{"compound": "wurtzite GaN", "space_group": "P63mc", "system": "B on Ga's site next to interstitial N, charge 0, Cs symmetry, local vibrational mode: the 10th highest of 10, in a phonon gap", "method": "r2SCAN", "fraction of the mode's kinetic energy on one N atom 1.36 Å from the defect N atom": 0.25, "mode kinetic energy fraction on the defect N": 0.19, "fraction of the mode's kinetic energy on one N atom 1.66 Å from the defect B atom": 0.14, "mode kinetic energy fraction on the defect B": 0.08, "fraction of the mode's kinetic energy on a nearby Ga atom": 0.08}